First-principles data

## amorphous In-Ga-Zn oxide (In:Ga:Zn = 4:2:3), O atom (of those within 4 Å) whose 1s level changes most at an O vacancy (charge +2)
r2SCAN results
remark: such values missed their lab check; a learned potential made the glass; some sites aren't minima in HSE06; some sites include a lasting rearrangement of the glass
size of the quadrupole coupling C_Q of ¹⁷O (mean over 21 sites): 3.38 MHz
size of the quadrupole coupling C_Q of ¹⁷O (lowest of 21 sites): 1.35 MHz
size of the quadrupole coupling C_Q of ¹⁷O (highest of 21 sites): 5.88 MHz
scatter (1σ) of the size of the quadrupole coupling C_Q of ¹⁷O (over 21 sites): 1.38 MHz
size of the quadrupole coupling C_Q of ¹⁷O (mean over the 3 sites where it's bonded to 2 In, 1 Ga and 1 Zn): 1.83 MHz
size of the quadrupole coupling C_Q of ¹⁷O (mean over the 3 sites where it's bonded to 3 In and 1 Zn): 3.28 MHz

## polar o-phase (Pca21) ZrO2 containing uncompensated O vacancies at a site concentration of 3.12%, (001) film at +2% biaxial strain, Zr32O62 cell
r2SCAN+rVV10 results
remark: not checked against measurements
mean static permittivity (at fixed strain): 27.2
static permittivity normal to the film (at fixed strain): 28.3
mean optical permittivity: 5.52
static permittivity along the long axis a (at fixed strain): 23.2
static permittivity along b (at fixed strain): 30.3
static permittivity along the polar axis c (at fixed strain): 28.3

## amorphous indium gallium zinc oxide with an atomic ratio of In:Ga:Zn = 1:4:1, O atom (bonded to 2 Ga and 1 Zn; 3.36 Å from the defect) at an O vacancy (charge 0; the missing O was bonded to 1 In and 1 Ga; nearest metals Ga at 1.6 Å, In at 1.7 Å, Ga at 2.8 Å, Zn at 3.0 Å and Ga at 3.7 Å)
HSE06 on r2SCAN geometries results
remark: such values missed their lab check; a learned potential made the glass
quadrupole coupling C_Q of ¹⁷O: 6.05 MHz

## gaseous Ga(OMe), name: methoxogallium
ωB97M-V//ωB97X-D3(BJ) results
remark: not checked against measurements
vertical ionization energy: 9.39 eV
adiabatic ionization energy: 8.91 eV

## OH-terminated amorphous SiO2 (4.1 OH nm⁻²), inhibitor layer of bis(dimethylamino)dimethylsilane (bound by SiMe2(NMe2)2 + H* → SiC4H12N* + C2H7N), 1.45 nm² cell, 0.7 molecules per nm²
r2SCAN+rVV10 results
remark: one patch of a glass that a learned potential made; the slab has a lower form
fraction of the surface covered by the molecules' van der Waals spheres: 0.25
diameter of the widest opening: 9.5 Å
mean height of the molecules' top atoms above the surface: 3.2 Å

## bare Cu(111), reaction SiH(NMe2)3 → SiH(NMe2)2* + NMe2* (SiH(NMe2)3 = tris(dimethylamino)silane), 0.88 nm² cell, gas at 10 Pa
transition-state theory on optB88-vdW//r2SCAN+rVV10 results
remark: r2SCAN+rVV10 missed its lab check on sticking probabilities; with estimated vibrations
log10 of the rate constant of the reaction from the adsorbed state in s⁻¹ (250 °C): 2.7

## reaction Ir(EtCp)(cod)* → Ir(cyclo[CCH2CH2CHCHCH2CH2CH])(EtCp)* + H* on Si-terminated IrSi(011) (axes b < a < c), cod: 1,5-cyclooctadiene
r2SCAN+rVV10//rev-vdW-DF2 results
remark: the same calculation in rev-vdW-DF2 missed its lab check; the barrier may be too low, as DFT didn't follow the whole path; the barrier may be far too high, as the path may not begin at the reactant's lowest pose
activation barrier from the adsorbed reactant: 0.22 eV
energy of the transition state relative to the gas-phase reactant: -1.43 eV

## free-standing α-Al2O3(10-10) slab (corundum, R-3c) with 12 cation layers, indexed on a 4.8 × 4.8 × 13.0 Å cell, with 6 HF taken up on each face per 62 Å² cell
r2SCAN+rVV10 results
remark: not checked against measurements
spacing between cation layers 1 and 2 (counted from the surface, mean of both faces): 1.432 Å
spacing between cation layers 2 and 3 (counted from the surface, mean of both faces): 1.349 Å
spacing between cation layers 3 and 4 (counted from the surface, mean of both faces): 1.386 Å
spacing between cation layers 4 and 5 (counted from the surface, mean of both faces): 1.365 Å
spacing between cation layers 5 and 6 (counted from the surface, mean of both faces): 1.375 Å
spacing between cation layers 6 and 7 (counted from the surface, mean of both faces): 1.369 Å